Computed values

| compound | case | method | remark | r(Cl-Ga) at the TS, bond formed [Å] | r(Si-F) at the TS, bond formed [Å] | r(Si-Cl) at the TS, bond broken [Å] | r(F-Ga) at the TS, bond broken [Å] | ν$_{imag}$ of the transition state (lower bound) [1/cm] |
|---|---|---|---|---|---|---|---|---|
| fluorinated β-Ga2O3(010), with 11.6 F per nm² | ligand transfer F* + SiCl4 → Cl* + SiFCl3, which hands Cl to a top Ga atom (originally bonded to 3 F and 2 O; already with 2 Cl in place of as many F), 1.37 nm² cell | r2SCAN+rVV10 | the surface is metastable, as it has a lower form | 3.23 | 2.34 | 2.20 | 1.82 | 103 |